Computed values

Compound, Case, Method, "Nearest-neighbour W–O distance, charge state +2 [angstrom]", Displacement of W from the lattice site in charge state +2 [angstrom], "Nearest-neighbour W–O distance, charge state +1 [angstrom]", Displacement of W from the lattice site in charge state +1 [angstrom], "Nearest-neighbour W–O distance, charge state 0 [angstrom]", Displacement of W from the lattice site in charge state 0 [angstrom]
zircon (O4SiZr), silicon-site tungsten (WSi), r2SCAN meta-GGA, 1.76, 0.00, 1.81, 0.00, 1.85, 0.03